First-principles data

Q: What does DFT (r2SCAN) give for Ce2ZnZr5N10 (space group Cm)?
A: The modulus of rigidity is 101 GPa and the Young's modulus is 259 GPa.

Q: What does r2SCANh give for ReW$_7$AuMg$_{23}$O$_{48}$ (space group P1)?
A: The magnetic moment per atom is 0.0 Bohr magnetons per atom.

Q: What does DFT (r2SCAN) give for a (331)-oriented Be$_7$C$_2$N$_2$ surface (space group Fd$\bar{3}$m)?
A: The γ$_{surf}$ is 1.8 J m⁻².

Task: estimate the DFT (LDA) result for Sn$_7$Ir$_3$ (space group Im$\bar{3}$m).
Answer: magnetic moment per atom 0.0 Bohr magnetons per atom

Task: estimate the DFT (r2SCAN) result for a (112)-oriented Pd$_5$CoTi$_2$ surface (space group Pmmm).
Answer: work function φ 4.8 eV

Q: What does DFT (r2SCAN) give for a (20$\bar{5}$)-oriented Pd$_8$Fe$_3$ surface (space group C2/m)?
A: The γ$_{surf}$ is 1.8 J m⁻².

Q: What does r2SCAN+rVV10, against HSE06's band edges give for interstitial H (H$_{\mathrm{i}}$) in wurtzite BP?
A: The donor depth below E$_c$ is 0.91 eV, the acceptor level above the VBM is 0.78 eV, the energy separation between the deepest defect level and the nearest band edge is 0.78 eV and the E$_f$(H_i⁺, E$_F$ = E$_{VBM}$) is 2.63 eV.

Q: What does DFT (r2SCAN) give for Os$_5$Ti$_4$Ge (space group C2/m)?
A: The magnetic moment per atom is 0.0 Bohr magnetons per atom.

Task: estimate the DFT (r2SCAN) result for Ga$_4$InHg$_4$KSe$_6$S$_6$ (space group P1).
Answer: formation enthalpy -0.6 eV atom⁻¹

Q: What does DFT (r2SCAN) give for Ti$_3$YO$_6$ (space group C2/m) (spin-unpolarized)?
A: The crystal density is 4.49 g/cm³, the cohesive energy is 6.80 eV atom⁻¹ and the electronic density of states at the Fermi level N(E$_F$) is 0.364 per eV per atom.

Q: What does hybrid DFT (HSE06) give for Ti$_8$Ge$_{16}$O$_{47}$Se (space group P1)?
A: The formation enthalpy is -2.1 eV atom⁻¹.

Q: What does DFT (r2SCAN) give for a (115)-oriented Al$_{13}$Ti$_5$Zr$_2$ surface (space group P4/mmm)?
A: The work function φ is 4.3 eV.

Task: estimate the DFT (r2SCAN) result for the (101) surface of KBeVO4 (space group I-4).
Answer: γ$_{surf}$ 0.5 J m⁻²

Q: What does r2SCAN+rVV10 give for In$_4$MnON$_4$ (space group Cmc2$_1$)?
A: The crystal density is 6.49 g/cm³, the energy relative to competing phases is 65 meV atom⁻¹ and the cohesive energy is 4.08 eV atom⁻¹.

Task: estimate the DFT-PBEsol result for In$_2$La$_4$KN$_3$ (space group R$\bar{3}$m).
Answer: crystal density 5.96 g/cm³, energy relative to competing phases 100 meV atom⁻¹ and electronic density of states at the Fermi level N(E$_F$) 0.54 per eV per atom

Q: What does DFT (r2SCAN) give for Ga$_3$NiCu$_4$Te$_8$ (space group P2)?
A: The volume per atom is 26 Å³ per atom.